[PET-OMat-S (machine-learned potential)] Ir2RhCu in P4mm: elastic constant C44 = 156.0 GPa, Poisson's ratio (Hill average) = 0.270, longitudinal speed of sound in a polycrystal = 5.032 km/s, transverse speed of sound in a polycrystal = 2.826 km/s, elastic Debye temperature = 390.1 K
[PET-OMat-S (machine-learned potential)] AlMoTi2 in P4/mmm, no. 123: elastic constant C44 = 53.88 GPa, Poisson's ratio (Hill average) = 0.309, longitudinal speed of sound in a polycrystal = 6.068 km/s, transverse speed of sound in a polycrystal = 3.188 km/s, elastic Debye temperature = 419.4 K
[PET-OMAD-S (machine-learned potential)] Ir3Si2Al in P4/mmm, no. 123: elastic constant C44 = 71.25 GPa, Poisson's ratio (Hill average) = 0.341, longitudinal speed of sound in a polycrystal = 5.088 km/s, transverse speed of sound in a polycrystal = 2.499 km/s, elastic Debye temperature = 353.0 K
[MACE-MPA-0 (machine-learned potential)] CoRh2Hf in P4/mmm, no. 123: elastic constant C44 = 113.6 GPa, Poisson's ratio (Hill average) = 0.309, longitudinal speed of sound in a polycrystal = 4.856 km/s, transverse speed of sound in a polycrystal = 2.555 km/s, elastic Debye temperature = 346.9 K